DD-PBE0 on r2SCAN geometries run on interstitial Mn atom in organosilicate glass (SiCOH) with 25% CH2 bridges, in charge state +1, mean value across supercells (remark: not checked against measurements; the glass is a bond-switching model; a lower path may be missing) finished: barrier to migrate 10 Å from its lowest site = 0.94 eV
r2SCAN+rVV10 on r2SCAN geometries run on an extra Rh atom in amorphous Al3O3N, charge 0, mean over cells (remark: not checked against measurements; a learned potential made the glass) finished: barrier to migrate 10 Å from its lowest site = 2.02 eV